Calculated properties

Calculations on the reaction O-H* + Ni(dmap)2 → O-Ni(dmap)* + Hdmap (Ni(dmap)2 = bis(1-dimethylamino-2-propoxo)nickel) on amorphous SiO₂ with 4.1 OH/nm² (1.45 nm² surface unit cell, gas-phase pressure of 10 Pa) with transition-state theory on ωB97M-V//r2SCAN+rVV10 (remark: not checked against measurements; one patch of a glass that a learned potential made; the slab has a lower form; with estimated vibrations) yield an Arrhenius activation energy for desorption of the gaseous product at 250 °C of 1.52 eV and a log10 of the desorption rate constant of the gaseous product in s⁻¹ at 250 °C of 5.2.
Calculations on the reaction Hf(NMe2)4 → HfC8H24N4(H)* (in which the surface's O-H bond parts, with what it took from the surface in brackets; Hf(NMe2)4 = tetrakis(dimethylamido)hafnium) at a full inhibitor layer of isopropanol (bound by iPrOH + OH* → C3H7O* + H2O; 5.0 per nm²), less one molecule per cell, on amorphous HfO₂ with 6.7 OH/nm² (supercell area of 1.19 nm²) with r2SCAN+rVV10 (remark: one patch of a glass that a learned potential made) yield a Bader charge on the reacting O atom in the transition state of -1.34 e, a Bader charge on the reacting H atom in the transition state of 0.55 e and a Bader charge on the reacting N atom in the transition state of -1.23 e.
Calculations on the reaction Mo(CO)6 → Mo(CO)5* + CO* at a full inhibitor layer of butanethiol (bound by BuSH → C4H9S* + ½ H2; 5.6 per nm²) on clean (100) surface of TiN (supercell area of 1.78 nm²) with rev-vdW-DF2//r2SCAN+rVV10 (remark: not checked against measurements; from a constrained structure, not a true saddle; its electronic state is in doubt; the reference layer relaxed to a lower form) yield a ΔE‡ (from the adsorbed state) of 5.41 eV.
With r2SCAN+rVV10, we obtain for the reaction C4H9S* + NH3 → BuSH + NH2* at a full inhibitor layer of butanethiol (bound by BuSH → C4H9S* + ½ H2; 6.1 per nm²) on bare W(110) (1.48 nm² cell) (remark: this method missed its lab check on layers' densities and losses; includes a rearrangement of the surface) a ΔE‡ (from the adsorbed state) of 1.34 eV.
Calculations on the reaction C2H5S* + H2O → C2H6S + OH* at a full inhibitor layer of diethyl sulfide (bound by Et2S → C2H5S* + C2H5*; 2.5 per nm²) on clean Ru(0001) surface (1.57 nm² surface unit cell, gas-phase pressure of 10 Pa) with transition-state theory on r2SCAN+rVV10 (remark: this method missed its lab check on layers' densities and losses; the reference surface relaxed to a lower form) yield an Arrhenius activation energy for reaction from the adsorbed state (250 °C) of 1.14 eV, a log10 of the pre-exponential factor for the reaction from the adsorbed state in s⁻¹ at 250 °C of 12.4, a log10 of the forward rate constant from the adsorbed state (s⁻¹) at 250 °C of 1.4, a decadic logarithm of the reverse reaction rate constant, k in s⁻¹, at 250 °C of 12.2, an Arrhenius activation energy for desorption of the gaseous product at 250 °C of 1.21 eV and a log₁₀ of the Arrhenius prefactor for desorption of the gaseous reaction product, in s⁻¹, at 250 °C of 17.8.